When a Ga atom (with a share of the trapped electrons; neighbours O at 1.85, 1.92 and 1.95 Å; nearest metal In at 2.62 Å; 2.16 Å from the defect) at an O vacancy holding one H (charge -1; as H on metal; the missing O was bonded to 1 In, 1 Ga and 2 Zn; nearest metals Zn at 1.8 Å, In at 2.0 Å, Ga at 2.2 Å, Zn at 2.3 Å and In at 3.4 Å) in a-InGaZnO4 (cooling rate 270 K/ps) is calculated with LAK on r²SCAN geometries (remark: such values missed their lab check; a learned potential made the glass; it may ionize in a larger cell; metals trap two of the electrons, and in HSE06 such forms are almost never as stable as charge +1; includes a lasting rearrangement of the glass), the gallium-71 quadrupolar coupling C_Q is 18.7 MHz and the EFG asymmetry parameter η is 0.68.
We ran HSE06 on r²SCAN geometries on a Ga atom (bonded to 4 O at 1.81 to 1.86 Å) in amorphous indium gallium zinc oxide with an atomic ratio of In:Ga:Zn = 1:3:2 (defect-free, quenched sample 4) (remark: such values missed their lab check; a learned potential made the glass) and found that its gallium-71 quadrupolar coupling C_Q is 16.7 MHz.